Computed values

Crystal; Case; Theory; Ni-C bond length within the adsorbate [Å]
Ni(iPr-dad)2 adsorbed on Ni/Si-terminated NiSi(111) precovered with 7.8 Ni per nm²; 1.54 nm² cell, iPr-dad: 1,4-diisopropyl-1,4-diazabutadiene; rev-vdW-DF2; 1.98